{"compound": "Er₃Nd₂Te₆", "space_group": "C2/m, no. 12", "method": "r²SCAN+rVV10", "density ρ [g/cm³]": 7.40, "formation energy with respect to competing phases [meV atom⁻¹]": -5, "DOS(EF) [per eV per atom]": 0.44}